| Compound | Symmetry | Method | Conduction-band effective mass [mₑ] |
|---|---|---|---|
| Na4OBrI | I4mm | DFT-r2SCAN | 0.32 |